Computed values

PdCuAl2 in P-3m1, No. 164, on the lattice of AuCuAl2 / DFT-r2SCAN / computed band gap: 0.00 eV
bismuth sulfide, 2D form, +3% uniaxial strain along a shortest lattice vector / HSE06@PBE / computed band gap: 1.53 eV
Zn2SnGeO6 in R3, No. 146 / HSE06@PBE / computed band gap: 3.87 eV
MgHg4Te5 in I-4m2 / DFT-PBEsol / computed band gap: 0.00 eV
Cd2Zn2SeSTe2 in P3m1, No. 156 / HSE06@PBE / computed band gap: 1.50 eV
BaSrHf2O6 in P4/mmm, No. 123 / DFT-r2SCAN / computed band gap: 4.25 eV
TaNbSe5 in Pmm2 / MS2 / computed band gap: 0.54 eV
Al3Ta3N8 in P-6, No. 174, at 15 GPa / DFT (LDA) / computed band gap: 0.61 eV
Sc2CuS3Se in P-6m2, No. 187, +0.75% uniaxial strain along [11-20] / PBE+D3(BJ) / computed band gap: 0.00 eV
ordered Ge0.3Si0.7 in Cm, No. 8, -0.8% uniaxial strain along [010] / HSE06@PBE / computed band gap: 0.93 eV; vs experimental value: Ge0.3Si0.7 (alloy, amorphous): optical gap = 1.55 eV (film, hydrogenated (a-Si1-xGex:H), glow discharge)
GeSi5N8 in Pm, -0.75% biaxial strain in the (100) plane / HSE06@PBE / computed band gap: 5.82 eV
ordered Al0.75In0.25P in P-43m, No. 215 / GW (G0W0 from PBE) / computed band gap: 2.30 eV